{"formula": "amorphous In3GaZn2O8 with an amorphous HfO2 overlayer", "case": "Ga atom (bonded to 4 O at 1.85 to 1.87 Å; 3.8 Å from the defect's centre; 3.6 Å into the amorphous In3GaZn2O8 from the interface) at an O vacancy with added 2 H (charge +2; 1.3 Å into the amorphous In3GaZn2O8 from the interface) in a stack", "xc": "r2SCAN ΔSCF on HSE06 geometries", "remark": "atoms' shifts narrowly missed their lab check; one small model of the interface", "ΔBE(Ga 2p) vs. the interior mean of defect-free amorphous In3GaZn2O8 [eV]": 0.84}
{"formula": "pristine cobalt (0001) substrate", "case": "surface Co atom (bonded to 9 Co, and to Al and Cl of the adsorbate; 0.1 Å above the adsorbate-free surface's top heavy atom) beside the adsorbed product of the step AlCl3 → AlCl2* + Cl*, θ = 1.19 nm⁻²", "xc": "r2SCAN on r2SCAN+rVV10 geometries", "remark": "the product may have lower forms", "Bader effective charge of cobalt in the ground state [e]": -0.08, "Bader charge on Co in the core-hole state, including the charge of the hole [e]": -0.14, "local spin magnetic moment on Co in the ground state [μ_B]": 1.77, "m_spin at the Co site (core hole present) [μ_B]": 0.43}
{"formula": "monoclinic HfO2", "case": "vanadium substitutional on Hf, charge -2, spin 3/2, about C1 symmetry, nucleus: O with 2 Hf at 1.96 to 2.06 Å and 1 V at 2.04 Å, 2.04 Å from the atom with the most spin", "xc": "r2SCAN on HSE06 geometries", "¹⁷O quadrupole coupling constant [MHz]": 0.36, "N↑ − N↓ in the atom's Voronoi cell [electrons]": 0.041}
{"formula": "Zn2SnO4 (P4122) doped to 1.5×10²¹ cm⁻³ with Sb on the Sn sublattice (12.5% of sites)", "case": "periodic charge-neutral doping, pristine r2SCAN lattice constants, SOC not included", "xc": "TASK on r2SCAN geometries", "remark": "the same calculation in HSE06 missed its lab check", "theoretical dopant-induced band-gap change ΔEg between host-derived band edges [eV]": -0.157}
{"formula": "α-Al2O3(0001) (hydroxylated, 15.3 μ-OH/nm²)", "case": "ordered monolayer of the silanetriol C11H24O3Si (O-H* + R-Si(OH)3 → O-Si(OH)2R* + H2O, R = undec-10-enyl)", "xc": "BEEF-vdW on rev-vdW-DF2 geometries", "remark": "this kind of calculation missed its lab check; the silanes aren't cross-linked", "coverage Γ with the lowest energy per adsorbed molecule (3.41 or 5.11) [molecules/nm²]": 3.41}
{"formula": "amorphous indium gallium zinc oxide with an atomic ratio of In:Ga:Zn = 1:4:1", "case": "O atom (bonded to 2 Ga and 1 Zn; 3.50 Å from the defect) at interstitial H (charge +1; as a hydroxyl; nearest metals Ga at 2.3 Å, In at 2.8 Å, Ga at 3.0 Å, Zn at 3.1 Å and Ga at 3.2 Å)", "xc": "HSE06 on r2SCAN geometries", "remark": "such values missed their lab check; a learned potential made the glass; includes a lasting rearrangement of the glass", "¹⁷O QCC (C_Q) [MHz]": 6.46}
{"formula": "amorphous InGaZnO4 with a surface OH concentration of 6.9 × 10¹⁴ cm⁻²", "case": "etch step *Zn + *OH + HF(g) + NH3(g) → *Zn-F + H2O(g) + NH3(g) (HF turning OH into H2O, with NH3 as the proton's relay, with its F going to Zn), simulation cell with a 1.16 nm² cross-section parallel to the surface", "xc": "r2SCAN+rVV10", "remark": "one patch of a glass that a learned potential made; the surface is metastable, as it has a lower form", "Zn-F distance of the newly formed bond in the product [Å]": 1.94}
{"formula": "bare 4H-SiC(11-20)", "case": "Si atom (in Cl3Si; bonded to 3 Cl, and to C of the surface) of reacted SiCl4 (split into Cl3Si (on C and Si) and Cl (on Si)), coverage 0.93 per nm²", "xc": "r2SCAN ΔSCF on r2SCAN+rVV10 geometries", "remark": "its lab check passed, but had no case like this; other products may be lower; less sure, as electrons probably drifted into a level that the hole pulls down", "Si 2p3/2 binding energy (referenced to the vacuum level of the adsorbate-free surface, calibrated to one measured line) [eV]": 108.65, "silicon 2p3/2 core-electron binding energy shift (ΔCEBE) from the same level in the substrate [eV]": 3.11, "final-state (screening) contribution to the Si 2p3/2 binding energy shift from the substrate line [eV]": 0.38}